{"formula": "LiNCO", "sg": "Cmcm", "xc": "r2SCAN+D3(BJ)", "remark": "doubtful", "mean distance from the Li site to its 2 nearest neighbours [Å]": 2.223}